DFT results

At the transition-state theory on rev-vdW-DF2//r2SCAN+rVV10 (no better than guessing on published processes) level, the initial uptake of tetraisopropoxohafnium with no inhibitor on bare C54-TiSi2(001) vs. a-SiO2 (4.1 OH/nm²) (gas-phase precursor at a pressure of 10 Pa) (remark: this method missed its lab check on sticking probabilities; first steps on ideal surfaces, not a film's selectivity; one patch of a glass that a learned potential made; the slab has a lower form; this approach missed its lab check on selectivity; uptake on TiSi2(001) may be too high) shows a log10(rate on TiSi2(001) / rate on SiO2) at 150 °C of 0.0, a log10(rate on TiSi2(001) / rate on SiO2) at 250 °C of 0.0 and a log10(rate on TiSi2(001) / rate on SiO2) at 350 °C of 0.2.